First-principles data

Compound, Space group, Case, Theory, Remark, Result
BeCu2Br4, I-42m, "(100) surface, 14.0 Å film", SCAN+rVV10, -, CBM depth below vacuum 3.40 eV
MgAgZn₂(100) slab, I4̄m2, thickness t = 6.1 Å, HSE06, doubtful: the cell's symmetry or starting geometry may have kept it from a lower structure, WF 3.96 eV
Fe3Ni4Al, C2/m, "Cu substituting for Al, 1 in 4", r2SCAN, -, electronic density of states near the Fermi level (within about 0.4 eV) 0.587 states/eV per atom; spin polarization around the Fermi energy -48.14 %; net μ_spin per cell 44.4 Bohr magnetons; largest local spin magnetic moment μ_spin 3.023 Bohr magnetons
AgZn₂GaS₄(100) slab, I4̄2m, thickness t = 8.2 Å, PBEsol, -, CBM depth below vacuum 4.58 eV